Computed values

When substitutional Pt at the Si site 4.4 Å below the Co/Si-terminated CoSi(100) surface is calculated with BEEF-vdW on rescaled rev-vdW-DF2 geometries (remark: the same calculation in rev-vdW-DF2 missed its lab check on pure metals; the clean slab may be magnetic), the substitution energy of Pt for Si relative to bulk Pt and bulk Si is 2.22 eV. When an O atom (bonded to 2 In and 1 Zn; 2.78 Å from the defect) at interstitial H (charge -1; as H on metal; nearest metals Ga at 1.6 Å, Ga at 2.1 Å, Zn at 3.3 Å, In at 3.3 Å and Ga at 3.3 Å) in amorphous-phase InGaZnO4 is calculated with r²SCAN (remark: such values missed their lab check; a learned potential made the glass; usually not the lowest form at this charge), the nuclear quadrupole coupling constant C_Q of ¹⁷O is 3.60 MHz and the η (EFG) is 0.25. When an O atom (neighbours Ga at 1.83 Å (which has 4 O), Zn at 2.05 Å (4 O), In at 2.10 Å (6 O), Ga at 2.25 Å (5 O)) in a-InGaZnO (In:Ga:Zn = 2:1:1) (defect-free quenched configuration #6) is calculated with HSE06 ΔSCF on r2SCAN geometries (remark: not checked against measurements; a learned potential made the glass), the O 1s XPS binding energy shift vs. the mean over O atoms in the defect-free film is 0.00 eV. We ran rev-vdW-DF2 on a vacancy of Cl in free-standing monolayer ZrNCl (β) (remark: depends on the cell's size; not checked against measurements) and found that its E^f[D^0] with Cl2(g) as the reservoir is 3.51 eV. When the reaction [C11H19O2]* + HfCp(NMe2)3 → NMe2* + [C11H19O2]Hf(C5H5)(NMe2)2* (HfCp(NMe2)3 = (cyclopentadienyl)tris(dimethylamido)hafnium) at a full inhibitor layer of 2,2,6,6-tetramethyl-3,5-heptanedione (enol) (bound by Hthd → C11H19O2* + ½ H2; 1.9 per nm²) on bare ruthenium(0001) (1.57 nm² slab cell, gas phase at 10 Pa) is calculated with transition-state theory on r2SCAN+rVV10 (remark: not checked against measurements; from a constrained structure, not a true saddle; the final products' energy is unknown; with estimated vibrations), the lg(r_net / s⁻¹) per site, competing pathways excluded, T = 150 °C is -32.9, the lg(r_net / s⁻¹) per site, competing pathways excluded, T = 250 °C is -27.9 and the lg(r_net / s⁻¹) per site, competing pathways excluded, T = 350 °C is -24.5. We ran transition-state theory on ωB97M-V//r2SCAN+rVV10 on the reaction benzaldehyde → benzaldehyde* (bound by its C and its O) on a-HfO2 (6.7 OH/nm²) (1.19 nm² slab cell, gas phase at 10 Pa) (remark: r2SCAN+rVV10 missed its lab check on sticking probabilities; one patch of a glass that a learned potential made; the product can fall back, so it assumes a further step that takes 1 s) and found that its lg(r_net / s⁻¹) per site, competing pathways excluded, T = 150 °C is -6.9, its lg(r_net / s⁻¹) per site, competing pathways excluded, T = 250 °C is -6.5, its lg(r_net / s⁻¹) per site, competing pathways excluded, T = 350 °C is -7.8 and its lg(r_net / s⁻¹) per site, competing pathways excluded, T = 450 °C is -8.7. When a 4-layer stack of InSe in AbbA BaaB AbbA BaaB stacking (bottom-up stacking notation, uppercase anions) is calculated with optB86b-vdW (remark: not checked against measurements), the vertical distance between the adjacent surface atomic planes of layers 1 and 2, counted from the bottom is 3.074 Å, the vertical distance between the adjacent surface atomic planes of layers 2 and 3, counted from the bottom is 3.070 Å and the vertical distance between the adjacent surface atomic planes of layers 3 and 4, counted from the bottom is 3.074 Å. We ran r2SCAN-D4/SMD//B3LYP-D4 on peracetic acid oxidation of the Si-H bond of Si(OH)3-H in water (stepwise oxidation mechanism, 3 additional explicit waters, etchant concentration 1 mol/L) (remark: this method missed its lab check) and found that its Gibbs free energy of association of the separated reactants into the reactant complex at 25 °C is 4.9 kJ/mol, its relative Gibbs energy of intermediate 1 (adduct, 25 °C, separated reactants = 0) is 51.1 kJ/mol, its relative Gibbs energy of TS2 (2 H transfers, 25 °C, separated reactants = 0) is 50.0 kJ/mol, its ΔG of the second intermediate vs. separated reactants (adduct, 25 °C) is 36.6 kJ/mol, its Gibbs energy of the third transition state relative to the separated reactants (H-O forms, Si-H breaks, O-O breaks and 2 H transfers, 25 °C) is 45.3 kJ/mol and its Gibbs free energy change from the separated reactants to the product complex at 25 °C is -438.6 kJ/mol. When O_i in 3R-MoS2 in No. 160 (using elemental reference phases for the atomic chemical potentials) is calculated with rev-vdW-DF2 with HSE06 band edges (remark: a lower state may be missing; not checked against measurements), the ΔH_f (E_F = E_VBM + E_g/2) is -0.22 eV and the most stable charge state with the Fermi level at midgap is 0.00 e. When the reaction O-H* + SiMe3(OMe) → O-SiMe3* + MeOH (SiMe3(OMe) = methoxytrimethylsilane) on a-Al2O3 (7.2 OH/nm²) (1.11 nm² supercell) is calculated with rev-vdW-DF2//r2SCAN+rVV10 (remark: not checked against measurements; one patch of a glass that a learned potential made; the slab has a lower form), the reaction energy with the products still adsorbed, referenced to the separated reactants is -0.44 eV, the ΔE, separated reactants → separated products is 0.26 eV, the annealed-surface reaction energy, separated reactants to separated products is 0.17 eV and the desorption energy of the gaseous by-product is 0.70 eV. When gaseous Zn(C2H5)Cl is calculated with PBE0-D3(BJ), the molecular dipole moment is 2.74 D, the HOMO eigenvalue is -7.98 eV, the calculated HOMO–LUMO separation is 7.28 eV, the vibrational energy at 0 K is 173.3 kJ/mol and the standard molar entropy at 298 K is 331 J/(mol K). When the reaction N-H* + Ru(dmpd)2 → N-Ru(dmpd)* + Hdmpd (Ru(dmpd)2 = bis(2,4-dimethylpentadienyl)ruthenium) on AlN(0001) surface terminated by NH2 on three quarters of the top Al and by NH3 on the remaining quarter (1.00 nm² supercell) is calculated with rev-vdW-DF2//r2SCAN+rVV10 (remark: r2SCAN+rVV10 missed its lab check on barriers; a lower path may exist; the polar slab has an unscreened field), the activation barrier from the adsorbed state is 2.59 eV and the E_TS relative to the separated reactants is 1.98 eV.